SiH2(NEt2)2 adsorbed on bare W(110), coverage 0.67 × 10¹⁴ cm⁻², molecular state by r²SCAN+rVV10 (remark: at best metastable, as a reacted form is lower in r2SCAN+rVV10) → deformation energy of the surface 0.20 eV, deformation energy of the adsorbate 2.03 eV, interaction energy of the deformed adsorbate and surface -6.25 eV, nonlocal dispersion term of the adsorption energy -1.02 eV